Simulation summary

## beta-magnesium molybdate, +4.5% axial strain in the [100] direction
DFT (PBEsol) results
mean electron effective mass: 3.02 electron masses